First-principles data

When Ba on Hf's site next to Ba on Hf's site in monoclinic HfO2 (space group P21/c) is calculated with PBE0 (remark: Ba_Hf–Ba_Hf(-2) has rearranged away from the named sites), the charge-state transition level (-2/0) referenced to the VBM is 2.26 eV and the charge-state transition level (-4/-2) referenced to the VBM is 2.46 eV. When F substituting for Se (F_Se) in tetragonal silver magnesium aluminum selenide AgMg2AlSe4 (space group I-42m, No. 121) is calculated with r2SCAN+rVV10 with HSE06 band edges, the charge-state transition level (-1/+1) referenced to the VBM is 1.98 eV and the charge-state transition level (-1/+1) under the CBM is 0.92 eV. We ran r2SCAN with HSE06 band edges on Al substituting for Ge (Al_Ge) in orthorhombic Sn3GeO8 (space group Immm, No. 71) (remark: further charges may be stable) and found that its charge-state transition level (-1/0) referenced to the VBM is 0.86 eV and its charge-state transition level (-1/0) under the CBM is 2.02 eV. We ran DD-RSH-CAM on W substituting for Nb (W_Nb) in monoclinic magnesium niobium nitride Mg2NbN3 (space group C2/c, No. 15) (remark: further charges may be stable) and found that its charge-state transition level (0/+1) referenced to the VBM is 2.20 eV and its charge-state transition level (0/+1) under the CBM is 0.59 eV. We ran HSE06 on Cd on Ga's site next to Mg on Ga's site in wurtzite GaN (space group P63mc) and found that its charge-state transition level (-1/0) referenced to the VBM is 0.36 eV, its charge-state transition level (-1/0) under the CBM is 2.84 eV, its charge-state transition level (-2/-1) referenced to the VBM is 1.14 eV and its charge-state transition level (-2/-1) under the CBM is 2.06 eV. When Li on Zn's site in ZnAl2Te4 (space group I-4) is calculated with HSE06, the charge-state transition level (-1/0) referenced to the VBM is 0.09 eV and the charge-state transition level (-1/0) under the CBM is 2.35 eV. We ran HSE06 on a missing Si atom (v_Si) in wurtz-kesterite ZnCu2SiS4 (remark: further charges may be stable) and found that its charge-state transition level (-3/-2) referenced to the VBM is 2.02 eV, its charge-state transition level (-3/-2) under the CBM is 1.04 eV, its charge-state transition level (-4/-3) referenced to the VBM is 2.46 eV and its charge-state transition level (-4/-3) under the CBM is 0.60 eV. We ran HSE06 on a pair made of a substitutional Be dopant and a substitutional Al dopant (Be_C–Al_C) in diamond (C) and found that its charge-state transition level (0/+1) referenced to the VBM is 0.56 eV, its charge-state transition level (0/+1) under the CBM is 4.75 eV, its charge-state transition level (-1/0) referenced to the VBM is 1.25 eV and its charge-state transition level (-1/0) under the CBM is 4.05 eV. When H at an interstitial site (H_i) in orthorhombic LaSi2P6 (space group Cmc2_1, No. 36) is calculated with DD-RSH-CAM, the charge-state transition level (-1/+1) referenced to the VBM is 1.01 eV and the charge-state transition level (-1/+1) under the CBM is 0.42 eV. We ran DD-RSH-CAM on a missing O atom (v_O) in theta-Al2O3 (site 4i at 0.16 0 0.61) (remark: further charges may be stable) and found that its charge-state transition level (0/+2) referenced to the VBM is 5.03 eV and its charge-state transition level (0/+2) under the CBM is 3.67 eV. We ran HSE06 on Mg substituting for Ga (Mg_Ga) in triclinic bismuth gallium oxide Bi25GaO39 (space group P1, No. 1) and found that its charge-state transition level (+1/+2) referenced to the VBM is 0.71 eV, its charge-state transition level (+1/+2) under the CBM is 2.72 eV, its charge-state transition level (-1/+1) referenced to the VBM is 0.74 eV and its charge-state transition level (-1/+1) under the CBM is 2.68 eV. When In on Si's site in BaRh2Si9 (space group C2/c) (site 8f at 0.0 0.34 0.52) is calculated with r2SCAN with HSE06 band edges, the charge-state transition level (-1/0) referenced to the VBM is 0.00 eV and the charge-state transition level (-1/0) under the CBM is 0.34 eV. We ran HSE06 on Si substituting for vanadium (Si_V) in orthorhombic scandium vanadium oxide ScVO4 (space group Cmcm, No. 63) and found that its charge-state transition level (-1/0) referenced to the VBM is 1.42 eV and its charge-state transition level (-1/0) under the CBM is 3.21 eV. We ran r2SCAN with HSE06 band edges on Cl on S's site in pyrite-type RuS2 (space group Pa-3) and found that its charge-state transition level (0/+1) referenced to the VBM is 1.43 eV and its charge-state transition level (0/+1) under the CBM is 0.30 eV. When Al substituting for Mg (Al_Mg) in monoclinic magnesium zinc oxide Mg3ZnO4 (space group Cm, No. 8) (site 2a at 0.25 0 0.92) is calculated with HSE06, the charge-state transition level (0/+1) referenced to the VBM is 4.21 eV and the charge-state transition level (0/+1) under the CBM is 0.11 eV. When a Cd-on-Sn antisite (Cd_Sn) in orthorhombic cesium cadmium tin selenide Cs2CdSn3Se8 (space group P2_12_12_1, No. 19) (site 4a at 0.23 0.43 0.98) is calculated with r2SCAN+rVV10 with HSE06 band edges (remark: further charges may be stable), the charge-state transition level (0/+2) referenced to the VBM is 0.51 eV, the charge-state transition level (0/+2) under the CBM is 1.50 eV, the charge-state transition level (-1/0) referenced to the VBM is 1.16 eV, the charge-state transition level (-1/0) under the CBM is 0.86 eV, the charge-state transition level (-2/-1) referenced to the VBM is 1.30 eV and the charge-state transition level (-2/-1) under the CBM is 0.72 eV. We ran HSE06 on a missing Tl atom (v_Tl) in rhombohedral thallium bismuth telluride TlBiTe2 (space group R-3m, No. 166) and found that its charge-state transition level (-1/0) referenced to the VBM is 0.00 eV and its charge-state transition level (-1/0) under the CBM is 0.67 eV. We ran HSE06 on N on C's site next to P on C's site in 4H-SiC (space group P63mc) and found that its charge-state transition level (+1/+2) referenced to the VBM is 2.66 eV, its charge-state transition level (+1/+2) under the CBM is 0.48 eV, its charge-state transition level (0/+1) referenced to the VBM is 2.68 eV and its charge-state transition level (0/+1) under the CBM is 0.46 eV. When a missing F atom (v_F) in tetragonal ZnBaPF (space group P4/nmm, No. 129) is calculated with HSE06, the charge-state transition level (0/+1) referenced to the VBM is 1.21 eV and the charge-state transition level (0/+1) under the CBM is 0.01 eV. When a Ti self-interstitial (Ti_i) in rhombohedral titanium sulfide TiS2 (space group R-3m, No. 166) is calculated with r2SCAN+rVV10 with HSE06 band edges (remark: further charges may be stable), the charge-state transition level (+3/+4) referenced to the VBM is 0.59 eV, the charge-state transition level (+3/+4) under the CBM is 0.06 eV, the charge-state transition level (+2/+3) referenced to the VBM is 0.62 eV, the charge-state transition level (+2/+3) under the CBM is 0.04 eV, the charge-state transition level (+1/+2) referenced to the VBM is 0.64 eV and the charge-state transition level (+1/+2) under the CBM is 0.02 eV. When an O self-interstitial (O_i) in monoclinic strontium aluminum oxide SrAl2O4 (space group P2_1, No. 4) is calculated with r2SCAN with HSE06 band edges, the charge-state transition level (0/+1) referenced to the VBM is 0.70 eV, the charge-state transition level (0/+1) under the CBM is 5.25 eV, the charge-state transition level (-1/0) referenced to the VBM is 2.73 eV, the charge-state transition level (-1/0) under the CBM is 3.22 eV, the charge-state transition level (-2/-1) referenced to the VBM is 3.03 eV and the charge-state transition level (-2/-1) under the CBM is 2.92 eV. We ran r2SCAN with HSE06 band edges on Cl on S's site in CaY2S4 (space group Pnma) (site 4c at 0.03 0.25 0.88) (remark: further charges may be stable) and found that its charge-state transition level (0/+1) referenced to the VBM is 2.43 eV and its charge-state transition level (0/+1) under the CBM is 0.03 eV. When N substituting for Se (N_Se) in tetragonal HgCuAgSiSe4 (space group I-4, No. 82) is calculated with r2SCAN with HSE06 band edges, the charge-state transition level (-1/0) referenced to the VBM is 0.05 eV and the charge-state transition level (-1/0) under the CBM is 0.80 eV. We ran HSE06 on H at an interstitial site (H_i) in strontianite (SrCO3) and found that its charge-state transition level (-1/+1) referenced to the VBM is 3.65 eV and its charge-state transition level (-1/+1) under the CBM is 2.79 eV.